DFT results

## a-SiO2 (4.1 OH/nm²), reaction O-[C3H9Si]* + RuCpEt(CO)2 → O-Ru(C5H5)(CO)2* + [C3H9Si]Et (RuCpEt(CO)2 = dicarbonyl(cyclopentadienyl)(ethyl)ruthenium) at a full inhibitor layer of (dimethylamino)trimethylsilane (bound by SiMe3(NMe2) + H* → SiC3H9* + C2H7N; 2.8 per nm²), less one molecule per cell,, surface cell area 1.45 nm², p = 10 Pa
transition-state theory on r2SCAN+rVV10 results
remark: not checked against measurements; from a constrained structure, not a true saddle; one patch of a glass that a learned potential made; the slab has a lower form; with estimated vibrations
log10 A (s⁻¹), reaction from the adsorbed state, 250 °C: 12.6
log k (base 10, k in s⁻¹) for the surface reaction from the adsorbed state at 250 °C: -34.4